LiNaGeF6 (No. 149) by r2SCAN shifted to the HSE06 gap → static refractive index n(0) 1.38, ε∞ 1.90, index of refraction at 589 nm 1.38, Δn (long-wavelength limit) 0.009, birefringence value (Δn) at λ = 589 nm 0.009, Abbe number Vd 110
NH5AlBP2O9 (No. 14) by r2SCAN shifted to the HSE06 gap → static refractive index n(0) 1.55, ε∞ 2.41, index of refraction at 589 nm 1.56, Δn (long-wavelength limit) 0.011, birefringence value (Δn) at λ = 589 nm 0.012, Abbe number Vd 94
AgPmSrS3 (No. 11) by r2SCAN shifted to the HSE06 gap → static refractive index n(0) 2.38, ε∞ 5.68, index of refraction at 589 nm 2.54, Δn (long-wavelength limit) 0.038, birefringence value (Δn) at λ = 589 nm 0.048, E_onset (direct absorption, α = 1/μm) 2.72 eV
UPdNaSe3 (No. 63) by r2SCAN shifted to the HSE06 gap → static refractive index n(0) 3.46, ε∞ 12.0, index of refraction at 589 nm 2.63, Δn (long-wavelength limit) 1.024, birefringence value (Δn) at λ = 589 nm 0.711, E_onset (direct absorption, α = 1/μm) 0.86 eV
Li5MnN4 (Pmmn) by r2SCAN shifted to the HSE06 gap → static refractive index n(0) 2.52, ε∞ 6.34, index of refraction at 589 nm 3.01, Δn (long-wavelength limit) 0.154, birefringence value (Δn) at λ = 589 nm 0.067, E_onset (direct absorption, α = 1/μm) 2.15 eV
Al2RaAs2O7 (No. 155) by r2SCAN shifted to the HSE06 gap → static refractive index n(0) 1.71, ε∞ 2.94, index of refraction at 589 nm 1.74, Δn (long-wavelength limit) 0.059, birefringence value (Δn) at λ = 589 nm 0.065, Abbe number Vd 40
C10H8CaO11Zn (No. 13) by r2SCAN+rVV10 shifted to the HSE06 gap → static refractive index n(0) 1.75, ε∞ 3.06, index of refraction at 589 nm 1.79, Δn (long-wavelength limit) 0.224, birefringence value (Δn) at λ = 589 nm 0.258, Abbe number Vd 24
AuAg2AsS4 (No. 82) by r2SCAN shifted to the HSE06 gap → static refractive index n(0) 3.06, ε∞ 9.36, index of refraction at 589 nm 3.35, Δn (long-wavelength limit) 0.062, birefringence value (Δn) at λ = 589 nm 0.670, E_onset (direct absorption, α = 1/μm) 0.93 eV
C16H8Cl2N2O2S2 (No. 2) by r2SCAN+rVV10 shifted to the HSE06 gap → static refractive index n(0) 2.15, ε∞ 4.63, index of refraction at 589 nm 1.99, Δn (long-wavelength limit) 1.075, birefringence value (Δn) at λ = 589 nm 1.067, E_onset (direct absorption, α = 1/μm) 1.77 eV
C3H6ClN3O4 (Cmc21) by r2SCAN+rVV10 shifted to the HSE06 gap → static refractive index n(0) 1.70, ε∞ 2.89, index of refraction at 589 nm 1.73, Δn (long-wavelength limit) 0.071, birefringence value (Δn) at λ = 589 nm 0.076, Abbe number Vd 33
BiMg2Br (No. 63) by r2SCAN shifted to the HSE06 gap + SOC → static refractive index n(0) 2.63, ε∞ 6.90, index of refraction at 589 nm 3.15, Δn (long-wavelength limit) 0.545, birefringence value (Δn) at λ = 589 nm 1.064, E_onset (direct absorption, α = 1/μm) 1.55 eV
C14H12BNO8 (No. 2) by r2SCAN+rVV10 shifted to the HSE06 gap → static refractive index n(0) 1.74, ε∞ 3.02, index of refraction at 589 nm 1.78, Δn (long-wavelength limit) 0.316, birefringence value (Δn) at λ = 589 nm 0.346, Abbe number Vd 24